Calculated properties

- trigonal Mg2Zr4C5 (magnesium zirconium carbide) (space group #164): r2SCAN theoretical energy gap 0.00 eV
- trigonal Eu2OF2 (space group #164), face: (0 0 1): r2SCAN area-averaged γ of the equilibrium crystal shape (ECS) 0.47 J/m², surface area fraction of the dominant form on the equilibrium crystal shape 58 %, equilibrium crystal shape (ECS) flatness 1.42, degree of elongation of the equilibrium particle shape 1, equilibrium morphology sphericity 0.87, E_f of a 5 nm nanoparticle -3.520 eV atom⁻¹
- hexagonal NaLiSe (sodium lithium selenide) (space group #194): r2SCAN+U ΔSCF, scaled to measurement position of the lowest-energy 4f-5d absorption band of Eu(II) 2.61 eV, Eu²⁺ 5d–4f emission energy 2.38 eV
- tetragonal CaPtSi (calcium platinum silicide) (space group #109): r2SCAN ΔEf -1.05 eV atom⁻¹
- InGa(BO3)2 (space group R-3): r2SCAN optical dielectric constant calculated with r2SCAN 3.44
- ReRh2Pt (space group Pmma): r2SCAN magnetic moment 0.00 μB/atom
- monoclinic Cu2Al2SeS3(1 0 0) surface (space group #6): HSE06, with the vacuum from r2SCAN+rVV10 HSE06-calculated ionization energy (IE) 5.75 eV, HSE06 electron affinity of the most stable surface 2.98 eV
- hexagonal Y4Ni3Si4 (yttrium nickel silicide) (space group #187): r2SCAN volume per atom 19.1 Å³/atom
- O dopant in Al12Ga36N48: VASP (PBEsol, Makov-Payne) energy depth of the (+/−) defect level -0.708 eV, U parameter of the defect centre 1.49 eV
- tetragonal PrNiP2 (praseodymium nickel phosphide) (space group #119): r2SCAN ΔEf -1.09 eV atom⁻¹
- F at a three-coordinated site next to Si in the polar phase of HfO2 (Δμ(O) = −3 eV): VASP (PBEsol, Makov-Payne) (remark: Fermi level 2 eV below the conduction edge) ΔE_form 1.24 eV
- hexagonal intermetallic LaCuPb (space group #194): r2SCAN+rVV10 ΔEf -0.52 eV atom⁻¹
- trigonal Ti2Ag2O (titanium silver oxide) (space group #164), (0001) slab: r2SCAN surface energy σ 1.02 J/m²
- Ba2IrI2 (space group R-3m): vdW-DF3-opt2 ΔEf -0.69 eV atom⁻¹
- orthorhombic intermetallic CaAu2 (space group #74): PBE D_calc 10.44 g/cc, energy relative to competing phases -44 meV atom⁻¹, cohesive energy 3.39 eV atom⁻¹, Fermi-level density of states 0.32 per eV per atom
- monoclinic Ni2ZnGe (nickel zinc germanide) (space group #4): PBE D_calc 8.38 g/cc, energy relative to competing phases 10 meV atom⁻¹, cohesive energy 3.86 eV atom⁻¹, Fermi-level density of states 0.36 per eV per atom